Simulation summary

Calculations on CsAuC2 (P42/mmc) with BLYP+D3(BJ) yield a shear modulus (Hill average) of 13.58 GPa, a Young's modulus (Hill average) of 35.81 GPa, an elastic constant C11 of 187.8 GPa, an elastic constant C12 of 4.35 GPa and an elastic constant C13 of 8.08 GPa. Calculations on TaCo3 (I4/mmm) with r2SCAN yield a formation energy of -0.01 eV/atom. Calculations on ZrPtS4 (P2/m) (-0.5% uniaxial strain along [001]) with HSE06+D3 yield a volume of 20.9 Å³/atom. With HISS, we obtain for C8H18As2O4 (C2/m) a calculated band gap of 6.09 eV.